TlNdBr4 (C2/c) | r2SCAN+rVV10 | distance to the next valence band 0.00 eV
Rb2UO2Se2 (C2/m) | r2SCAN+rVV10 | distance to the next valence band 0.15 eV
MgCuRbS2 (#67) | r2SCAN+rVV10 | distance to the next valence band 0.25 eV
NaCsGeF6 (#57) | DFT-r2SCAN | distance to the next valence band 0.00 eV